Calculations on a (001) slab of rock-salt InAs [Fm-3m, #225] (11.3 Å thick layer) with DFT (r2SCAN) yield a workfunction of 4.67 eV. Measurements on InAs (F-43m) find a work function of 4.55 eV (300 K, photoelectric emission).